First-principles data

| Compound | Symmetry | System | Theory | Remark | Result |
|---|---|---|---|---|---|
| cubic C | Fd-3m | complex of a magnesium substitutional and a silicon substitutional, charge -1, spin 1/2, about Cs symmetry, nucleus: C with 4 C at 1.51 to 1.55 Å, 4.41 Å from the atom with the most spin, mean of 2 alike | HSE06 | - | isotropic ¹³C hyperfine coupling a 13.7 MHz; axial ¹³C hyperfine coupling b (A∥ = a + 2b) 1.06 MHz; net spin on the atom (in its Voronoi cell) 0.011 electrons; net s spin on the atom (in its PAW sphere) 0.002 electrons; net p spin on the atom (in its PAW sphere) 0.004 electrons |
| Re diffusion along the (10-12)[1-210] symmetric tilt grain boundary in hcp Ru | - | - | RPBE | the same calculation in r2SCAN missed its lab check | migration barrier of the pair of substitutional Re and a vacancy on Ru sites (along [1-210]) 2.10 eV; migration barrier of the pair of substitutional Re and a vacancy on Ru sites (along [10-1-1]) 2.52 eV |
| one scandium atom incorporated on the nickel sublattice of NiSi at 0.1 Å below the Ni/Si-terminated (010) face | - | off-site relaxation of Sc, indices for a cell with b < a < c | r²SCAN+rVV10 on rescaled rev-vdW-DF2 geometries | the same calculation in rev-vdW-DF2 missed its lab check on pure metals; metastable, as a structure with a displaced host atom lies lower | substitution energy (Sc taken from solid Sc, Ni returned to ferromagnetic solid Ni) -0.91 eV; segregation energy (from the like site 5.0 Å deep, negative if this site is favored) -3.13 eV |
| ScF3 (bulk) | Pm-3m | etch reaction ScF3(s) + 3 Htfac(g) → Sc(tfac)3(g) + 3 HF(g) (tfac = trifluoroacetylacetonate) | ωB97M-V//r²SCAN+rVV10 | only r2SCAN+rVV10 has a lab check's verdict | overall reaction energy per atom removed 2.11 eV |
| w-AlN | - | complex of hafnium at the aluminum position and a nitrogen vacancy defect, charge -1, spin 1/2, about C1 symmetry, nucleus: Al with 3 N at 1.92 to 1.95 Å, 2.76 Å from the atom with the most spin | PBEsol on HSE06 geometries | - | quadrupole coupling eQVzz/h of ²⁷Al -7.77 MHz; net spin on the atom (in its Voronoi cell) 0.059 electrons |
| zinc-blende GeSi | - | rhenium at the silicon position, an ordered alloy, charge +1, spin 1, about Td symmetry, nucleus: Ge with 3 Si at 2.41 Å and 1 Re at 2.46 Å, 2.46 Å from the atom with the most spin, mean of 4 alike | DD-PBE0 on HSE06 geometries | the isotropic part lacks core polarization | isotropic ⁷³Ge hyperfine coupling a 10.0 MHz; axial ⁷³Ge hyperfine coupling b (A∥ = a + 2b) 0.73 MHz |
| rutile GeO2 (P42/mnm) with Si on 2.08% of the Ge sites (7.5×10²⁰ cm⁻³) | - | periodic array of neutral dopants, at the undoped r2SCAN lattice, no spin-orbit coupling | LAK on r²SCAN geometries | not checked against measurements | number of free carriers per dopant in the host's bands 0.00 |
| α-GeSe | - | calcium at the germanium position, atoms exchanged with reservoirs of the pure elements | HSE06 | not checked against measurements | formation energy with Fermi level in mid gap -3.36 eV; most stable charge with Fermi level in mid gap 0.00 e; formation energy with Fermi level at valence band top (charge 0) -3.36 eV |